Computed values

DFT (r2SCAN) gives Mn3FeGe2F12 (space group C2) an average of the 6 shortest interatomic distances from the Ge site of 2.318 Å. DFT (r2SCAN) predicts that monoclinic Pb<sub>2</sub>Ge<sub>3</sub>O<sub>8</sub> (space group No. 12) has an average of the 6 shortest interatomic distances from the Ge site of 1.912 Å.